Simulation summary

Compound; Symmetry; System; Functional; E_vac − E_CBM [eV]
Ni₄Hf₃Sb₄(101); I-42m, no. 121; Ni-terminated, with HfSb and Ni beneath, from the bulk band edges; DFT-r2SCAN; 3.68
Nb₃MgBi₆O₁₈(100); P1, no. 1; O-terminated, with Bi beneath, from the bulk band edges; DFT-r2SCAN; 5.52
WCs₂S₄(101); Pnma, no. 62; Cs-terminated, with 2 S and S beneath, from the bulk band edges; DFT-HSE06; 2.56
pyrochlore Ru₂Y₂O₇(110); -; terminated by half a layer of YRu, with 2 O beneath, from the bulk band edges; DFT-r2SCAN; 4.21